Simulation summary

Formula & Symmetry & Functional & Result \\
\hline
Li$_2$Ca$_3$Cl$_8$ & #64 & r2SCAN+rVV10 & E$_{form}$ -2.6 eV atom⁻¹ \\
BaTl2 & P63/mmc & r2SCAN & ρλ along the worst axis 162 ×10⁻¹⁶ Ω m² \\
Ca$_4$In$_3$Ge$_4$ & #12 & r2SCAN & small-sphere absorption in water over the 400–700 nm range 12 μm²/μm³; small-sphere absorption in water over the 700–1350 nm range 4.8 μm²/μm³ \\
Sr$_7$EuIr$_2$O$_{12}$ & #155 & HSE06 & computed energy gap for one spin direction 1.70 eV \\